DFT results

Ti5Hf2C2N5 (P-1, No. 2), S substituting for N (next to 6 Ti), 1 in 10; DFT-PBEsol; ΔE_sub: 1.94 eV
MgLaRu (P31m, No. 157), neutral H in an interstitial position, 27-atom cell, from the pure elements; PET-OMAD-S (machine-learned potential); formation energy: -0.66 eV
MnCo2Si (P4/mmm, No. 123), As substituting for Si, 1 in 8; PBEsol+DMFT; largest lasting magnetic moment of any d shell in the paramagnetic regime: 3.326 μB; largest equal-time local magnetic moment of any d shell: 3.519 μB
AlAs, (110) surface plane, 8.0 Å film; TPSS; electron affinity: 4.24 eV [lab value: AlAs (F-43m): electron affinity = 3.5 eV (300 K)]
Mg2Pb3S5 (C2/m, No. 12), neutral S-on-Pb antisite defect (site 2 of 2), 40-atom cell; DFT (r2SCAN); mean radial shift ⟨Δr⟩ of the defect's first neighbours (negative if inward): -0.043 Å; maximum displacement of a host atom from its unrelaxed position: 0.515 Å
Np2Ni2In (P4/mbm, No. 127), (100) surface plane, 10.5 Å film; DFT-PBEsol (remark: not the ground state); γ_surf: 1.61 J m⁻²
Sr2Au3Sn4Ge (C222), Pt substituting for Au (5-fold site), 1 in 9; PET-OMat-S (machine-learned potential); ΔE_sub: -0.69 eV
Ba5CaMg4 (P4/mmm, No. 123), (101) surface plane, 12.7 Å film; MACE-MPA-0 (machine-learned potential); γ_surf: 0.40 J m⁻²
Sr2Pd4InAs3 (C222, No. 21); DFT (r2SCAN); density of states N(E) averaged over approximately E_F ± 0.4 eV: 0.512 states/eV per atom
HfZrCN (I-4m2, No. 119), (100) surface plane, 11.5 Å film; DFT-PBEsol; computed energy gap: 0.00 eV
TiNb3Co7Cu (Cm, No. 8), neutral Nb vacancy defect (next to 9 Co, 3 Cu, 3 Nb and 1 Ti), 36-atom cell; DFT-PBEsol; density of states N(E) averaged over approximately E_F ± 0.4 eV: 1.310 states/eV per atom
KTe (P63/mmc), (11-20) surface, 5.6 Å film; DFT-PBEsol; ionization potential: 2.99 eV
SnSi7C2Ge6 (Imm2); GFN1-xTB (tight binding); density of states N(E) averaged over approximately E_F ± 0.4 eV: 0.204 states/eV per atom
Pt2AuGa2 (P4/mbm, No. 127), (100) surface plane, 3.7 Å film; DFT (LDA); E_vac − E_F: 4.99 eV
CuAlSTe (I212121, No. 24), As substituting for S, 1 in 8; PBEsol+D3(BJ) (remark: doubtful: it includes the strain energy of another functional's geometry); ΔE_sub: 1.91 eV
Ge6S3SeTe2 (P1, No. 1), neutral Se-on-Te antisite defect (site 1 of 2), 24-atom cell, from the pure elements; PET-OMat-S (machine-learned potential) (remark: doubtful); formation energy: -0.32 eV